{"formula": "Ag3 Ga3 Mg1", "case": "(101̄1)-oriented film, thickness ≈ 13 Å, indices referred to the ordered cell, Cu substituted for the outermost Ag", "xc": "DFT-HSE06", "E_vac − EF [eV]": 4.31}
{"formula": "rhombohedral Cu1 Sr1(112̄0) slab", "sg": "R3̄m, #166", "case": "slab thickness = 8.5 Å", "xc": "BEEF-vdW", "E_vac − EF [eV]": 2.98}
{"formula": "monoclinic Ba1 Ni3 P2(100) slab", "sg": "C2/m, #12", "case": "slab thickness = 6.6 Å", "xc": "DFT-PBEsol", "E_vac − EF [eV]": 2.47}
{"formula": "LaAlSi2", "sg": "P-3m1", "case": "(11-20) surface, 4.2 Å film", "xc": "DFT-HSE06", "E_vac − EF [eV]": 3.81}
{"formula": "9R Cu(101̄1) slab", "case": "slab thickness = 10.8 Å", "xc": "r2SCAN+D3(BJ)", "E_vac − EF [eV]": 4.76, "experiment": "Cu (Fm-3m): work function = 4.7 eV (approximate value, photoelectric)"}
{"formula": "monoclinic Mo8 Nb1 W2(110) slab", "sg": "C2/m, #12", "case": "slab thickness = 8.3 Å", "xc": "r2SCAN+SOC", "E_vac − EF [eV]": 4.12}
{"formula": "Zr3Pt2PdZn3", "sg": "P-62m", "case": "(10-10) surface, 12.4 Å film", "xc": "r2SCAN+SOC", "E_vac − EF [eV]": 4.09}
{"formula": "tetragonal Al5 Cu1(101) slab", "sg": "P4/mmm, #123", "case": "slab thickness = 10.9 Å", "xc": "DFT (LDA)", "E_vac − EF [eV]": 4.23}
{"formula": "Ba2Ag", "sg": "P-3m1", "case": "(10-10) surface, 16.4 Å film", "xc": "DFT-PBEsol", "E_vac − EF [eV]": 2.34}
{"formula": "tetragonal Al3 Ir1 Rh2(101) slab", "sg": "P4/mmm, #123", "case": "slab thickness = 11.3 Å", "xc": "DFT-PBEsol", "E_vac − EF [eV]": 4.07}
{"formula": "tetragonal Mg2 Sc1 Zn1(100) slab", "sg": "I4/mmm, #139", "case": "slab thickness = 6.8 Å", "xc": "DFT-HSE06", "E_vac − EF [eV]": 3.68}
{"formula": "monoclinic Al6 Pd5(010) slab", "sg": "C2/m, #12", "case": "slab thickness = 12.6 Å", "xc": "DFT-r2SCAN", "E_vac − EF [eV]": 4.69}